Computed values

[HSE06] LiICl4 [P-1]: theoretical energy band gap = 2.9 eV
[HSE06] ordered LuCuSe1.5S0.5 [No. 11]: theoretical energy band gap = 2.3 eV